WCu [No. 123], lattice fixed to that of WIr by r2SCAN -> ⟨d_NN⟩ 2.757 Å, mean Cu-site bond distance (CN = 12) 2.761 Å
CsSnGaF6 [No. 1] by PBEsol (remark: doubtful) -> ⟨d_NN⟩ 2.056 Å, shortest F nearest-neighbour distance 1.846 Å
Au2In2Sb [No. 164], uniaxial strain ∥ [11-20]: -4.5%, transverse dimensions constant by r2SCAN -> ⟨d_NN⟩ 2.771 Å, shortest Au nearest-neighbour distance 2.736 Å, maximum first-shell bond length around gold 2.945 Å
ordered In0.75Al0.25N [No. 215], +2% (001) biaxial strain, out-of-plane dimension fixed by r2SCAN -> ⟨d_NN⟩ 2.035 Å, shortest Al nearest-neighbour distance 1.943 Å, maximum first-shell bond length around aluminum 1.943 Å
Pd6Au2Mg3Cd [No. 107], lattice fixed to that of Pd6Au2Zn3Cd by r2SCAN -> ⟨d_NN⟩ 2.683 Å, mean Mg-site bond distance (CN = 12) 2.768 Å
Pd2ZnAl [No. 123], lattice fixed to that of Pd2AuAl by r2SCAN -> ⟨d_NN⟩ 2.691 Å, mean Zn-site bond distance (CN = 12) 2.830 Å
LiCu2SbS4 [I-42m], on the lattice of LiCu2BiS4 by r2SCAN -> ⟨d_NN⟩ 2.355 Å, mean Sb-site bond distance (CN = 4) 2.422 Å
Hf3TaN4 [No. 123], lattice fixed to that of Hf3ZrN4 by r2SCAN -> ⟨d_NN⟩ 2.244 Å, mean Ta-site bond distance (CN = 6) 2.272 Å
Li3BiS4 [No. 121] by r2SCAN (remark: doubtful: two programs disagree under PBEsol) -> ⟨d_NN⟩ 2.429 Å, mean Li-site bond distance (CN = 4) 2.437 Å
ZrHf3C4 [Cmmm], on the lattice of ZrTa3C4 by r2SCAN -> ⟨d_NN⟩ 2.253 Å, mean Hf-site bond distance (CN = 6) 2.255 Å
SrTiN2 [No. 166], lattice fixed to that of SrHfN2 by PBEsol -> ⟨d_NN⟩ 2.321 Å, mean Ti-site bond distance (CN = 6) 2.212 Å
ZrAuCu4 [F-43m], +1.6% biaxial strain in the (111) plane, other dimensions held by r2SCAN -> ⟨d_NN⟩ 2.594 Å, shortest Cu nearest-neighbour distance 2.453 Å, maximum first-shell bond length around copper 2.493 Å
1T-niobium ditelluride [No. 164], uniaxial strain ∥ [1-100]: -1.5%, transverse dimensions constant by r²SCAN+D3(BJ) -> ⟨d_NN⟩ 2.785 Å, shortest Nb nearest-neighbour distance 2.785 Å, maximum first-shell bond length around niobium 2.793 Å
CsSrH2F [No. 123], lattice fixed to that of CsCaH2F by r2SCAN -> ⟨d_NN⟩ 2.465 Å, mean Sr-site bond distance (CN = 6) 2.282 Å
YMoPb [P4/nmm], on the lattice of YMoGe by r2SCAN -> ⟨d_NN⟩ 2.816 Å, mean Pb-site bond distance (CN = 9) 2.855 Å
ordered Ge0.25Si0.75 [No. 122], uniaxial strain ∥ [100]: +3%, transverse dimensions constant by HSE06 -> ⟨d_NN⟩ 2.391 Å, shortest Ge nearest-neighbour distance 2.427 Å, maximum first-shell bond length around germanium 2.427 Å
BeZn3S4 [No. 160], uniaxial strain ∥ [1-100]: +2.4%, transverse dimensions constant by r2SCAN -> ⟨d_NN⟩ 2.257 Å, shortest Zn nearest-neighbour distance 2.321 Å, maximum first-shell bond length around zinc 2.340 Å
Ni7Al [I4/mmm], +1.5% biaxial strain in the (100) plane, other dimensions held by r2SCAN -> ⟨d_NN⟩ 2.470 Å, shortest Ni nearest-neighbour distance 2.456 Å, maximum first-shell bond length around nickel 2.541 Å
zinc-blende Si0.5Ge0.5 [No. 216], uniaxial strain ∥ [110]: +2.25%, transverse dimensions constant by r2SCAN -> ⟨d_NN⟩ 2.409 Å, shortest Si nearest-neighbour distance 2.409 Å, maximum first-shell bond length around silicon 2.428 Å
W4Ni3 [No. 191], lattice fixed to that of Ta4Ni3 by r2SCAN -> ⟨d_NN⟩ 2.540 Å, average first-shell bond length around the W site 2.887 Å
V2Al3 [C2/m], +2% uniaxial strain along [001], other dimensions held by r2SCAN -> ⟨d_NN⟩ 2.608 Å, shortest V nearest-neighbour distance 2.506 Å, maximum first-shell bond length around vanadium 2.760 Å
Mo3TiC2Ge2 [No. 156], lattice fixed to that of Nb3TiC2Ge2 by r2SCAN -> ⟨d_NN⟩ 2.301 Å, mean Mo-site bond distance (CN = 3) 2.156 Å
RbNbF3 [Pm-3m], on the lattice of RbVF3 by r2SCAN (remark: doubtful: the cells may be in different spin or electronic states, so their differences needn't come from the stated change) -> ⟨d_NN⟩ 2.258 Å, mean Nb-site bond distance (CN = 6) 2.085 Å
K2BeGeTe4 [I-4], +3% biaxial strain in the (001) plane, other dimensions held by r2SCAN -> ⟨d_NN⟩ 2.802 Å, shortest Te nearest-neighbour distance 2.490 Å, maximum first-shell bond length around tellurium 2.647 Å